Simulation summary

[MACE-MPA-0 (machine-learned potential)] Sc2MgO4 (R3m): K0 = 133 GPa
[GFN1-xTB (tight binding)] Ga4AsP2Sb (I-4, No. 82): K0 = 63 GPa